Computed values

Formula; Symmetry; Theory; Density of states within about 0.4 eV of the Fermi energy [states/eV per atom]
SnSi5C3Ge3; Pmm2; DFT (LDA); 0.101
Al4 Ni1 Pt3; P4/mmm; MS-B86bl; 0.372